DFT results

[rSCAN] Mn3B4 [Immm]: calculated band gap = 0.00 eV; vs expt.: band gap 0 eV (metallic, no gap)